Calculated properties

DFT-LDA run on As2LaPZn3 (space group P-6m2) finished: calculated band-gap energy = 0.00 eV
PET-OMat-S (machine-learned potential) run on HfN2Si (space group P4/mmm) finished: C44 = 23.15 GPa, Poisson's ratio from the Hill-averaged bulk and shear moduli = 0.347
GGA-PBE run on AlGa3N4 (space group P3m1) finished: formation energy per atom = -0.69 eV atom⁻¹
rev-vdW-DF2 run on Co7Ge6Hf4 (space group Im-3m) finished: N(E) within ~0.4 eV of EF = 0.482 states/eV per atom
DFT-LDA run on gamma-copper(I) bromide (space group F-43m), started as zinc blende finished: calculated Eg^dir = 0.443 eV; vs lab value: band gap 3.0 eV
MS2 run on ordered ZrSe1.5S0.5, two-dimensional crystal, +3% biaxial strain in its plane (remark: doubtful) finished: ionization potential (IP) = 6.29 eV
DFT-LDA run on L12 In3Y finished: formation energy per atom = -0.54 eV atom⁻¹
MEAM (force field) run on PdNi (space group P-6m2), +0.75% biaxial strain in the (10-10) plane finished: volume per atom = 13.3 Å^3/atom
PET-OMat-S (machine-learned potential) run on BaMnPAs (space group I4/mmm), -1.6% biaxial strain in the (110) plane finished: volume per atom = 21.6 Å^3/atom
DFT-LDA run on 4H-germanium carbide (remark: without LO-TO splitting) finished: highest-frequency Γ mode without LO–TO splitting = 794 cm^-1
GGA-PBE run on C7GeSi7Sn (space group P3m1) finished: N(E) within ~0.4 eV of EF = 0.138 states/eV per atom
r2SCAN+rVV10 run on BiFe2O6Sc (space group R3) (remark: not the ground state) finished: formation energy per atom = -2.08 eV atom⁻¹
GGA-PBEsol run on NbRu4Ta2W (space group P4mm), at 4 GPa finished: volume per atom = 15.1 Å^3/atom
GGA-PBEsol run on PbZn4S5 (space group R3m) finished: ρ = 4.861 g/cm³, average nearest-neighbor distance ⟨dNN⟩ = 2.365 Å, unit-cell edge length a = 3.831 Å, unit-cell edge length c = 50.72 Å, mean bond length between the Pb site and its 4 nearest neighbours = 2.796 Å
r2SCAN meta-GGA run on ordered Hf0.25Ti0.75O2 (space group Cmmm), -1% uniaxial strain along [100] finished: calculated band-gap energy = 2.32 eV
GGA-PBEsol run on CuPt-ordered InP0.5As0.5 (space group R3m), +3% biaxial strain in the (10-10) plane, other dimensions held finished: E_strained − E_unstrained = 19.87 meV per atom, mean in-plane normal stress in the tension-positive convention = 3.742 GPa